| Formula | Functional | Remark | log10 of the desorption rate constant in s⁻¹ at 200 °C | log10 of the desorption rate constant in s⁻¹ at 300 °C | log10 of the desorption rate constant in s⁻¹ at 400 °C |
|---|---|---|---|---|---|
| CH3Cl adsorbate on Mo(110) | detailed balance with unit sticking on r2SCAN+rVV10//rev-vdW-DF2 | the same calculation in rev-vdW-DF2 missed its lab check on binding energies | 7.3 | 8.7 | 9.6 |